DFT results

Within r2SCAN, WPd4 [I4/mmm] is found to have a mass per unit volume of 13.48 g/cc, a mean nearest-neighbour (NN) spacing of 2.739 Å, an a-axis lattice constant of 2.757 Å, a unit cell dimension c of 19.76 Å and a mean Pd-site bond distance (CN = 12) of 2.778 Å.
Li2CdSnSeSTe2 [Cm] was studied in r2SCAN, where its mass per unit volume equals 4.468 g/cc, its mean nearest-neighbour (NN) spacing equals 2.548 Å, its a-axis lattice constant equals 8.450 Å, its cell length b equals 8.814 Å, its unit cell dimension c equals 7.406 Å and its β (conventional cell) equals 124.6 deg.
Within r2SCAN, BiNbO4 [Cm] is found to have a mass per unit volume of 6.553 g/cc, a mean nearest-neighbour (NN) spacing of 1.953 Å, an a-axis lattice constant of 11.64 Å, a cell length b of 3.937 Å, a unit cell dimension c of 4.061 Å and a β (conventional cell) of 94.91 deg. Measurements on BiNbO4 (phase not stated) find a density of 7.297 g/cm³ (from XRD lattice parameters).
TlInSe2O6F2 [Pm] was studied in r2SCAN, where its mass per unit volume equals 5.426 g/cc, its mean nearest-neighbour (NN) spacing equals 1.856 Å, its a-axis lattice constant equals 4.342 Å, its cell length b equals 6.887 Å, its unit cell dimension c equals 6.313 Å and its β (conventional cell) equals 97.85 deg.
Within r2SCAN, Sr2AuCoSi2 [P-4m2] (remark: not the ground state) is found to have a mass per unit volume of 5.698 g/cc, a mean nearest-neighbour (NN) spacing of 2.720 Å, an a-axis lattice constant of 4.201 Å, a unit cell dimension c of 8.047 Å and a mean Au-site bond distance (CN = 4) of 2.478 Å.
Fe9Al2Zn [P-3m1] was studied in r2SCAN, where its mass per unit volume equals 7.125 g/cc, its mean nearest-neighbour (NN) spacing equals 2.572 Å, its a-axis lattice constant equals 5.152 Å, its unit cell dimension c equals 6.307 Å, its mean separation ⟨d⟩ between zinc and its 12 closest neighbors equals 2.574 Å and its mean separation ⟨d⟩ between aluminum and its 12 closest neighbors equals 2.576 Å.
Within r2SCAN, InGa3Sb4 [I-42m] is found to have a mass per unit volume of 5.550 g/cc, a mean nearest-neighbour (NN) spacing of 2.677 Å, an a-axis lattice constant of 6.241 Å, a unit cell dimension c of 12.46 Å and a mean separation ⟨d⟩ between gallium and its 4 closest neighbors of 2.666 Å.
Within r2SCAN, LuNi4Ge [F-43m] is found to have a mass per unit volume of 10.18 g/cc, a mean nearest-neighbour (NN) spacing of 2.534 Å, an a-axis lattice constant of 6.802 Å and a mean Ge-site bond distance (CN = 16) of 2.850 Å.
MgCuZn2 [P4/mmm] was studied in r2SCAN, where its mass per unit volume equals 6.201 g/cc, its mean nearest-neighbour (NN) spacing equals 2.614 Å, its a-axis lattice constant equals 3.099 Å, its unit cell dimension c equals 6.095 Å and its mean Mg-site bond distance (CN = 14) equals 2.919 Å.
PbGe3 [R-3m] was studied in r2SCAN, where its mass per unit volume equals 6.478 g/cc, its mean nearest-neighbour (NN) spacing equals 2.513 Å, its a-axis lattice constant equals 4.239 Å, its unit cell dimension c equals 42.01 Å and its mean Pb-site bond distance (CN = 4) equals 2.745 Å.
Within r²SCAN+D3(BJ), AlTeAt [P-1] is found to have a mass per unit volume of 5.341 g/cc, a mean nearest-neighbour (NN) spacing of 2.615 Å and a mean separation ⟨d⟩ between tellurium and its 3 closest neighbors of 2.676 Å.
Within r2SCAN, InTiPt6 [P4/mmm] is found to have a mass per unit volume of 17.73 g/cc, a mean nearest-neighbour (NN) spacing of 2.754 Å, an a-axis lattice constant of 3.965 Å, a unit cell dimension c of 7.940 Å and a mean In-site bond distance (CN = 12) of 2.852 Å.